Mg at the Σ7 (21-30)[0001] symmetric tilt grain boundary in hcp Ru, substituting on the most open Ru site, one solute atom per 0.61 nm² | DFT-r2SCAN (remark: this method missed its lab check) | dopant or impurity segregation energy, bulk Ru substitutional site as zero (negative if trapped): -1.65 eV